Calculated properties

formula  case  functional  remark  result
Al-substituted 3C-SiC (F-43m, 1.56% of the C sublattice, dopant concentration 7.6×10²⁰ cm⁻³)  periodic dopants in charge state q = 0, undoped lattice parameters from r2SCAN, w/o SOC  LAK on r2SCAN geometries  not checked against measurements  computed mean energy of the lowest minority-spin impurity band in the gap (above the valence band edge) 1.22 eV; computed bottom of the lowest minority-spin impurity band in the gap (above the valence band edge) 1.07 eV; computed top of the lowest minority-spin impurity band in the gap (above the valence band edge) 1.65 eV; lowest in-gap impurity-band occupancy (minority spin) 96 %; share on Al of the lowest minority-spin impurity band in the gap 21 %; projected weight on the aluminum dopant's neighbours of the lowest minority-spin impurity band in the band gap 33 %
4H-SiC (P63mc) with Ga on 2.08% of the C sites (1.0×10²¹ cm⁻³)  periodic array of neutral dopants, site beside 4 Si (hexagonal), at the undoped r2SCAN lattice, site symmetry 3m, no spin-orbit coupling  LAK on r2SCAN geometries  not checked against measurements; another form is close in energy, and other methods may prefer it; the valence band edge is ill-defined  computed mean energy of the lowest minority-spin impurity band in the gap (above the valence band edge) 0.78 eV; computed bottom of the lowest minority-spin impurity band in the gap (above the valence band edge) 0.75 eV; computed top of the lowest minority-spin impurity band in the gap (above the valence band edge) 0.80 eV; lowest in-gap impurity-band occupancy (minority spin) 100 %; share on Ga of the lowest minority-spin impurity band in the gap 30 %; projected weight on the gallium dopant's neighbours of the lowest minority-spin impurity band in the band gap 26 %